Calculated properties

Compound & Case & Functional & Remark & Result \\
\hline
OH-terminated α-cristobalite SiO$_{2}$(101) with 4.9 single Si-OH groups per nm² & gain peak (mostly the umbrella of CH3 bonded to Si) in the infrared difference spectrum (after less before, reacting groups only, field normal to the surface, 20 cm-1 line width) of the step Hf-O-H* + SiMe3(NMe2) → Hf-O-SiMe3* + HNMe2 (earlier: HfCl4 binds at O-H and loses Cl as HCl, then H2O replaces the grafted group's Cl with OH, releasing HCl (three times)), in-plane cell area of 1.6 nm² & r2SCAN+rVV10 & such values missed their lab check in r2SCAN+rVV10; the product may have lower forms & harmonic wavenumber 1264 cm-1 \\
clean Mo(110) surface & band of the C-C stretch of CH bonded to two C and Mo (mixed with the bend of CH bonded to two C and Mo; bend of CH bonded to two C and two Mo; the 2nd highest in wavenumber of 3 such; 2 modes per cell) at the reacting site after the step aniline → NHPh* + H* (aniline dissociates at a bond to H), in-plane cell area of 1.1 nm² & r2SCAN+rVV10 & such values missed their lab check in r2SCAN+rVV10; the product may have lower forms & harmonic wavenumber (intensity-weighted mean) 1340 cm-1; harmonic wavenumber with D in place of H 1264 cm-1 \\
Si$_{0.5}$Ge$_{0.5}$(001)-2×1 (clean) & band of the Si-C stretch of CH3 bonded to Si (mixed with the wag of SiH2 bonded to C and Si; one mode per cell) at the reacting site after the step SiH3CH3(g) → SiH2CH3* + H* (at the two atoms of one dimer (bare Si and bare Si)), in-plane cell area of 2.5 nm² & rev-vdW-DF2 & the product may have lower forms & harmonic wavenumber 685 cm-1 \\
Ru(0001), with a quarter layer of O in hcp hollows (2×2) & band of the antisymmetric deformation of CH3 bonded to three Ru (the higher in wavenumber of 2 such; one mode per cell) at the reacting site after the step AlMe3 → AlMe2* + Me*, 1.0 nm² cell & PBEsol & such values missed their lab check in r2SCAN+rVV10; the product may have lower forms & harmonic wavenumber 1365 cm-1 \\